PBEsol+U run on Cs4RbCuO2Te [P4/mmm], +1.12% shear strain between [110] and [001] finished: calculated bandgap = 0.98 eV
DD-r2SCANH run on monoclinic YClBr₂ [C2/m, #12], under biaxial strain of +1.5% in the (001) plane finished: calculated bandgap = 7.10 eV
LMBJ run on orthorhombic GaAl₂Sb₃ [Cmc2₁, #36] finished: calculated bandgap = 1.16 eV
PBEsol run on cubic CsRbHgTe [F4̄3m, #216] finished: calculated bandgap = 1.83 eV
AK13 run on cubic perovskite RbMgCl₃, under biaxial strain of -0.5% in the (110) plane finished: calculated bandgap = 6.77 eV
r2SCAN+rVV10 run on stannite Cu₂CdGeSe₄, (001) biaxial strain, ε_∥ = -3.6%, ε_⊥ = 0 finished: calculated bandgap = 0.43 eV [observed: unstrained Cu2CdGeSe4 (stannite, I-42m): band gap = 1.29 eV (300 K, indirect)]
DD-RSH-CAM run on hexagonal RbBeSb [P6̄m2, #187] finished: calculated bandgap = 1.50 eV
DD-PBE0 run on monoclinic BaBeGeO₄ [Cm, #8], lattice parameters set to BaBeSiO₄ values finished: calculated bandgap = 7.32 eV
r2SCAN+rVV10 run on monoclinic K₃Y₂LuTe₆ [C2/m, #12] finished: calculated bandgap = 1.60 eV
PBE0+SOC run on KLu2TaO6 [C2/m] finished: calculated bandgap = 6.28 eV
r²SCAN run on monoclinic Au₆As₃Te₂Se [Cm, #8] finished: calculated bandgap = 0.00 eV
LDA (VWN) run on monoclinic PtNiS₄ [P2/m, #10] finished: calculated bandgap = 0.00 eV
HSE06 run on BaLaCd2Zn2 [P-3m1] finished: calculated bandgap = 0.00 eV
r2SCAN0 run on tetragonal CsRbHfCl₄Br₂ [I4̄m2, #119] finished: calculated bandgap = 5.94 eV
HSE06 run on rhombohedral B₂NAs [R3m, #160] (remark: doubtful) finished: calculated bandgap = 0.26 eV
HSE06 run on trigonal Ta₃NbVN₅ [P3m1, #156] finished: calculated bandgap = 0.00 eV